First-principles data

compound & symmetry & system & theory & remark & local moment on the Sn atom (charge +3, in its PAW sphere) [μB] & local moment on the Sn atom (charge +1, in its PAW sphere) [μB] & local moment on the Sn atom (charge -1, in its PAW sphere) [μB] \\
\hline
MgZn3Se4 & No. 215 & Sn_Se defect, an ordered alloy & r2SCAN & the spin is unsure; this charge state isn't settled & 0.28 & 0.27 & 0.29 \\